First-principles data

With r2SCAN, we obtain for Sc4CuAu2Ga [R-3m] an occupation n_3d per Sc atom of 1.9, a centre of gravity of the occupied Sc 3d states with respect to the Fermi energy of -2.24 eV, an occupation n_3d per Cu atom of 9.7, a centre of gravity of the occupied Cu 3d states with respect to the Fermi energy of -3.18 eV, an occupation n_5d per Au atom of 9.5 and a centre of gravity of the occupied Au 5d states with respect to the Fermi energy of -5.38 eV.